| Crystal | Case | Theory | Remark | ⁹¹Zr Fermi contact term A_iso [MHz] |
|---|---|---|---|---|
| zircon-type ZrSiO₄ | complex formed by La at the Zr position and an O monovacancy, charge 0, spin 1/2, about Cs symmetry, nucleus: Zr with 7 O at 2.06 to 2.26 Å, 3.17 Å from the atom with the most spin | DD-PBE0 on HSE06 geometries | this charge is never the stable one; the isotropic part is numerically unsure by about 3 MHz; the isotropic part lacks core polarization | 4.99 |